- Rb$_{3}$CdH$_{5}$ in I4/mcm: r2SCAN+D4 calculated bandgap 3.6 eV
- Li$_{2}$HgSnSeTe$_{3}$ in Cm, +2.4% uniaxial deformation along [010], cell otherwise fixed: GW (G0W0@r2SCAN) calculated bandgap 1.4 eV